HSE06 hybrid DFT run on InAlP2 (space group P-4m2), B on P's site finished: distance from the B atom to its nearest neighbour, Al (charge 0) = 2.15 Å, displacement of the B atom from the lattice site (charge 0) = 0.22 Å, distance from the B atom to its nearest neighbour, Al (charge -1) = 2.12 Å, displacement of the B atom from the lattice site (charge -1) = 0.11 Å, distance from the B atom to its nearest neighbour, Al (charge -2) = 2.09 Å, displacement of the B atom from the lattice site (charge -2) = 0.03 Å